Within HSE06-D3(BJ)//r²SCAN+rVV10, the etch step *GaCl + Cl2(g) → *GaCl-Cl + Cl (on 1 N) (Cl2 splitting its Cl-Cl bond; once the site has reacted with 1 Cl2) on clean (10-10) surface of GaN (surface unit cell of 0.99 nm²) (remark: not checked against measurements; other bonds change too; the product is barely a minimum; the product isn't quite the equation's) is found to have an energy change from the separated reactants to the product of -2.39 eV.
An In–vacancy defect pair (In_Hf–V_O) in monoclinic HfO2 (3-coordinate O site, mean O–Hf bond length 2.08 Å, spin-only moments 1 μB (charge 0) and 0 μB (charge -1)) was studied in HSE (remark: one charge is never the lowest (negative U); one vibration describes it poorly; the host also self-traps holes; such barriers missed their lab check, and real ones can be far lower), where its E_b,p (classical, CC diagram, q = -1 before capture) equals 1.00 eV and its Marcus activation energy for hole capture by the defect in charge state -1 equals 0.53 eV.
The reaction O-H* + SnCl4 → O-SnCl3* + HCl (first ligand exchange) on hydroxylated rutile SnO2(110) with 4.7 terminal and 4.7 bridging OH groups per nm² (surface cell area 1.29 nm²) was studied in RPBE//r²SCAN+rVV10 (remark: not checked against measurements; sensitive to the slab's thickness), where its binding energy before reaction (negative if bound) equals 0.53 eV, its energy of reaction between isolated reactants and isolated products equals 0.93 eV, its overall reaction energy at the best site found, separated reactants to separated products equals 0.81 eV, its reaction energy from separated reactants to adsorbed products, before desorption equals 0.94 eV and its product desorption energy equals -0.01 eV.
the reaction Ru(PhEt)(chd)(g) + 2 H2(g) → Ru(s) + C6H6(g) + 4 C2H4(g) (PhEt: ethylbenzene, chd: 1,3-cyclohexadiene) was studied in optB88-vdW//rev-vdW-DF2 (remark: this method missed its lab check, putting depositions too far uphill), where its electronic reaction energy ΔE_r equals 0.73 eV, its Δ_rG at 200 °C, p_i = 1 bar for every gas equals -1.17 eV, its Δ_rG at 300 °C, p_i = 1 bar for every gas equals -1.58 eV and its Δ_rG at 400 °C, p_i = 1 bar for every gas equals -1.98 eV.
vacant O site in amorphous In2O3 (180-atom model no. 4) was studied in r²SCAN + transition-state theory (remark: a learned potential made the glass; not checked against measurements), where its log10 diffusion coefficient (cm²/s) of the defect with charge +2 at T = 100 °C equals -13.7, its log10 diffusion coefficient (cm²/s) of the defect with charge +2 at T = 200 °C equals -11.1, its log10 diffusion coefficient (cm²/s) of the defect with charge +2 at T = 300 °C equals -9.5 and its log10 diffusion coefficient (cm²/s) of the defect with charge +2 at T = 400 °C equals -8.5.
Within r²SCAN, Cd at the (10-11)[1-210] symmetric tilt grain boundary in hcp Ti (substituting for Ti 2.1 Å from the boundary plane, one solute atom per 0.78 nm²) (remark: this method missed its lab check) is found to have a dopant or impurity segregation energy, bulk Ti substitutional site as zero (negative if trapped) of -0.11 eV.
the gas-phase EI fragmentation pathway Y(NH2)3 + e⁻ → [Y(NH2)2]⁺ + NH2 + 2e⁻ was studied in PBE0-D3(BJ)//ωB97X-D3(BJ) (remark: not checked against measurements), where its E_th (thermochemical, 0 K) equals 9.49 eV.
Mo(110) with adsorbed MoF6 was studied in rev-vdW-DF2 (remark: an adsorbed state has a lower form, perhaps behind a barrier), where its shortest Mo-Mo bond length at the adsorbate/surface interface equals 3.34 Å, its d_min(F–Mo), adsorbate F to surface Mo equals 2.04 Å and its longest Mo-F bond length in the adsorbate equals 2.07 Å.